Calculated properties

When the removal of one surface atom as LaCl3(g) on restructured, hydroxylated h-La2O3(0001) surface bearing OH, after uptake of 5.0 HCl molecules per nm² (lateral cell area of 1.20 nm²) is calculated with r2SCAN+rVV10 (remark: not checked against measurements; a rebuilt layer, which a real surface needn't reach; an upper bound), the E_rem, lowest value among the sites found, any ligands sourced from the surface is 6.70 eV.

We ran RPBE//r2SCAN+rVV10 on the removal of one surface atom as IrH(g) on iridium (111) surface, bare before adsorption, with 11.8 × 10¹⁴ H atoms/cm² adsorbed (lateral cell area of 0.76 nm²) (remark: not checked against measurements; an upper bound) and found that its E_rem, lowest value among the sites found, any ligands sourced from the surface is 6.69 eV.

We ran RPBE//r2SCAN+rVV10 on the removal of one surface atom as SiF3(g) on silicon (111) surface, initially bare with a (2×2) adatom and rest-atom structure, with 10.4 × 10¹⁴ F atoms/cm² adsorbed (lateral cell area of 1.53 nm²) (remark: not checked against measurements; a rebuilt layer, which a real surface needn't reach; an upper bound) and found that its E_rem, lowest value among the sites found, any ligands sourced from the surface is 2.49 eV.

We ran RPBE//r2SCAN+rVV10 on the removal of one surface atom as GeH(g) on Ge(111), with one H on each top Ge atom, after adsorbing 1.6 H per nm² (1.25 nm² cell) (remark: not checked against measurements; a rebuilt layer, which a real surface needn't reach; an upper bound) and found that its E_rem, lowest value among the sites found, any ligands sourced from the surface is 4.35 eV.

When the removal of one surface atom as CCl4(g) on initially bare diamond(100), with symmetric dimers (2×1), after adsorbing 11.9 Cl per nm² (1.01 nm² cell) is calculated with HSE06//r2SCAN+rVV10 (remark: not checked against measurements; an upper bound; r2SCAN+rVV10's magnetism here may be an artefact), the E_rem, lowest value among the sites found, any ligands sourced from the surface is 2.15 eV.

We ran rev-vdW-DF2//r2SCAN+rVV10 on the removal of one surface atom as Pd(g) on initially bare Pd(111), after adsorbing 5.1 F per nm² (0.79 nm² cell) (remark: not checked against measurements; an upper bound; its electronic state is in doubt; r2SCAN+rVV10's magnetism here may be an artefact) and found that its E_rem, lowest value among the sites found, any ligands sourced from the surface is 4.43 eV.

When the removal of one surface atom as GaCl3(g) on GaN(0001) with 75% of the surface Ga atoms terminated by OH and 25% by H2O, after adsorption of 5.7 HCl/nm² (lateral cell area of 1.05 nm²) is calculated with RPBE//r2SCAN+rVV10 (remark: not checked against measurements; a rebuilt layer, which a real surface needn't reach; an upper bound; the polar slab has an unscreened field; the starting surface has a lower form), the E_rem, lowest value among the sites found, any ligands sourced from the surface is 1.36 eV.

We ran RPBE//r2SCAN+rVV10 on the removal of one surface atom as PBr3(g) on InP(110) slab, initially bare, with Br surface coverage of 4.1 atoms per square nanometre (lateral cell area of 1.47 nm²) (remark: not checked against measurements; a rebuilt layer, which a real surface needn't reach; an upper bound) and found that its E_rem, lowest value among the sites found, any ligands sourced from the surface is 3.86 eV.

When the removal of one surface atom as CH4(g) on 14.9 H/nm² adsorbed on the initially bare 4H-SiC (11-20) surface (lateral cell area of 1.07 nm²) is calculated with r2SCAN+rVV10 (remark: not checked against measurements; an upper bound), the E_rem, lowest value among the sites found, any ligands sourced from the surface is 5.06 eV.

When the removal of one surface atom as GaBr3(g) on initially bare GaAs(110), after adsorbing 8.9 Br per nm² (1.35 nm² cell) is calculated with RPBE//r2SCAN+rVV10 (remark: not checked against measurements; a rebuilt layer, which a real surface needn't reach; an upper bound), the E_rem, lowest value among the sites found, any ligands sourced from the surface is -0.16 eV.

We ran rev-vdW-DF2//r2SCAN+rVV10 on the removal of one surface atom as ZrCl4(g) on ZrN(100) slab, initially bare, with Cl surface coverage of 4.8 atoms per square nanometre (lateral cell area of 0.84 nm²) (remark: not checked against measurements; an upper bound) and found that its E_rem, lowest value among the sites found, any ligands sourced from the surface is 5.91 eV.

When the removal of one surface atom as Ti(g) on reconstructed clean C54-TiSi2(001) after adsorption of 3.8 S per nm² (lateral cell area of 1.57 nm²) is calculated with r2SCAN+rVV10 (remark: not checked against measurements; a rebuilt layer, which a real surface needn't reach; an upper bound), the E_rem, lowest value among the sites found, any ligands sourced from the surface is 6.38 eV.